Simulation summary

cubic SnSi₃C₄ in P4̄3m, no. 215, +0.5% biaxial strain in the (111) plane
functional: GFN1-xTB (tight binding)
strain energy per atom: 0.794 meV atom⁻¹
half-trace of the in-plane stress tensor (compression negative): 2.163 GPa

VSSe, two-dimensional crystal, -0.5% biaxial strain in its plane
functional: PET-OMat-S (machine-learned potential)
strain energy per atom: 0.474 meV atom⁻¹
mean in-plane 2D stress (positive = tensile): -0.495 N/m

rhombohedral graphite (C), +1% biaxial strain in the (0001) plane
functional: r²SCAN+rVV10
strain energy per atom: 6.647 meV atom⁻¹
half-trace of the in-plane stress tensor (compression negative): 12.25 GPa

farringtonite Mg₃P₂O₈ in P2₁/c, no. 14, +4.5% shear strain between [100] and [010]
functional: PBE
strain energy per atom: 3.107 meV atom⁻¹
shear stress τ: 1.738 GPa

hexagonal Nb₃TaN₄ in P6̄m2, no. 187, +0.5% biaxial strain in the (10-10) plane
functional: MACE-MPA-0 (machine-learned potential)
strain energy per atom: 1.107 meV atom⁻¹
half-trace of the in-plane stress tensor (compression negative): 3.241 GPa

Si6CGe5 in P3m1, +3% biaxial strain in the (0001) plane
functional: PBEsol
remark: doubtful
strain energy per atom: 19.90 meV atom⁻¹

cubic In₅AgS₈ in F4̄3m, no. 216, +1% biaxial strain in the (001) plane
functional: PBEsol
strain energy per atom: 0.680 meV atom⁻¹
half-trace of the in-plane stress tensor (compression negative): 0.516 GPa

monoclinic Cd₂Mg₅O₇ in C2/m, no. 12, -1% biaxial strain in the (001) plane
functional: PET-OMat-S (machine-learned potential)
strain energy per atom: 1.880 meV atom⁻¹
half-trace of the in-plane stress tensor (compression negative): -2.801 GPa

monoclinic HfSe₂ in P2₁/c, no. 14, +1% biaxial strain in the (100) plane
functional: PBE
strain energy per atom: 2.120 meV atom⁻¹
half-trace of the in-plane stress tensor (compression negative): 1.423 GPa

W₂Se₃S, two-dimensional crystal, +2.4% biaxial strain in its plane
functional: Stillinger-Weber (force field)
strain energy per atom: 16.00 meV atom⁻¹
mean in-plane 2D stress (positive = tensile): 3.333 N/m

monoclinic W₂InCuO₈ in C2/c, no. 15, -1% biaxial strain in the (001) plane
functional: AM05
strain energy per atom: 1.354 meV atom⁻¹
half-trace of the in-plane stress tensor (compression negative): -1.978 GPa

HfZrO4 in P-4m2, -1.6% uniaxial strain along [001]
functional: PBE
strain energy per atom: 2.715 meV atom⁻¹
uniaxial normal stress (compression negative): -4.475 GPa

orthorhombic FeGeSi in Cmmm, no. 65, -2% biaxial strain in the (001) plane
functional: PBEsol
remark: doubtful
strain energy per atom: 13.19 meV atom⁻¹

monoclinic TaScO₄ in P2₁/c, no. 14, -3.6% biaxial strain in the (001) plane
functional: PET-OMat-S (machine-learned potential)
strain energy per atom: 28.43 meV atom⁻¹
half-trace of the in-plane stress tensor (compression negative): -10.27 GPa

MgSiO3 in C2/m, +3% biaxial strain in the (100) plane
functional: LDA
remark: doubtful
strain energy per atom: 18.41 meV atom⁻¹

monoclinic GeSiN₂O in Cc, no. 9, +1.5% biaxial strain in the (001) plane
functional: PET-OMAD-S (machine-learned potential)
strain energy per atom: 4.595 meV atom⁻¹
half-trace of the in-plane stress tensor (compression negative): 3.705 GPa

YScTa2O8 in P2, +1% uniaxial strain along [010]
functional: r2SCAN
remark: doubtful: it includes the strain energy of another functional's geometry
strain energy per atom: -0.263 meV atom⁻¹

orthorhombic Ni₇Co₂Fe₃ in Amm2, no. 38, +2% uniaxial strain along [001], other dimensions held
functional: MEAM (force field)
strain energy per atom: 4.252 meV atom⁻¹
uniaxial normal stress (compression negative): 5.870 GPa

hexagonal diamond Si in P6₃/mmc, no. 194, +0.5% uniaxial strain along [1-100]
functional: SCC-DFTB (tight binding)
strain energy per atom: 0.256 meV atom⁻¹
uniaxial normal stress (compression negative): 0.804 GPa

hexagonal MoWS₂Se₂ in P6̄m2, no. 187, -3% biaxial strain in the (0001) plane
functional: GFN1-xTB (tight binding)
remark: doubtful: it relaxed to a cell whose proportions differ from the given one's by over 8%
strain energy per atom: 21.11 meV atom⁻¹
half-trace of the in-plane stress tensor (compression negative): -6.549 GPa

trigonal GaInN₂ in P3m1, no. 156, -2.4% uniaxial strain along [1-100]
functional: GFN1-xTB (tight binding)
strain energy per atom: 2.850 meV atom⁻¹
uniaxial normal stress (compression negative): -2.548 GPa

MoWS₄, two-dimensional crystal, -2% uniaxial strain along a shortest lattice vector
functional: GFN1-xTB (tight binding)
strain energy per atom: 3.864 meV atom⁻¹
2D uniaxial stress σ (positive in tension): -2.106 N/m

hexagonal Co₆NbTa in P6̄m2, no. 187, -0.75% uniaxial strain along [11-20]
functional: PET-OMat-S (machine-learned potential)
strain energy per atom: 0.597 meV atom⁻¹
uniaxial normal stress (compression negative): -2.113 GPa

rhombohedral GeSi₂N₄ in R3m, no. 160, +3.6% biaxial strain in the (11-20) plane, other dimensions held
functional: LDA
remark: doubtful
strain energy per atom: 48.45 meV atom⁻¹